DFT results

| Formula | System | Theory | Remark | (+4/+5) level relative to the valence band maximum [eV] | (+4/+5) level's depth below the conduction band minimum [eV] | (+3/+4) level relative to the valence band maximum [eV] | (+3/+4) level's depth below the conduction band minimum [eV] | (+2/+3) level relative to the valence band maximum [eV] | (+2/+3) level's depth below the conduction band minimum [eV] |
|---|---|---|---|---|---|---|---|---|---|
| corundum (Al₂O₃) | molybdenum interstitial | DD-RSH-CAM | a lower state may be missing; less sure for a partly filled d or f shell; the host's gap may be too wide; the guest may have taken a host atom's site; this method missed its lab check | 1.88 | 8.10 | 3.26 | 6.72 | 6.05 | 3.93 |